crystal  symmetry  system  theory  result
Ru₃IrO₈  P2/m  shear strain of +4.5% between the [100] and [001] directions  MACE-MPA-0 (machine-learned potential)  E_strain 9.498 meV atom⁻¹; stress in shear 6.296 GPa
NiCu₄  R-3m  +2.4% uniaxial deformation along [0001]  MEAM (force field)  E_strain 4.621 meV atom⁻¹; tension-positive uniaxial stress 5.285 GPa
SnGeSiSe₆  P2  +0.8% (100) biaxial strain  GGA-PBEsol  E_strain 0.451 meV atom⁻¹; ⟨σ_∥⟩ (tension positive) 0.269 GPa
Cs₂SnI₆  Fm-3m  +2% uniaxial deformation along [001]  LDA  E_strain 0.468 meV atom⁻¹; tension-positive uniaxial stress 0.245 GPa
GeSi₃  P3m1  (0001) biaxial strain, ε_∥ = +2.4%, ε_⊥ = 0  CHGNet 0.3.0 (machine-learned potential)  E_strain 9.351 meV atom⁻¹; ⟨σ_∥⟩ (tension positive) 2.648 GPa
SnGeSi₂O₈  Cmm2  +1.6% (100) biaxial strain  rigid-ion Morse (force field)  E_strain 7.626 meV atom⁻¹; ⟨σ_∥⟩ (tension positive) 7.876 GPa
ZrMoS₄  P-6m2  +0.75% uniaxial deformation along [11-20]  GFN1-xTB (tight binding)  E_strain 0.344 meV atom⁻¹; tension-positive uniaxial stress 0.749 GPa
GaAl₂PAs₂  P3m1  +1.5% uniaxial deformation along [0001]  PET-MAD-S 1.6 (machine-learned potential)  E_strain 1.959 meV atom⁻¹; tension-positive uniaxial stress 1.933 GPa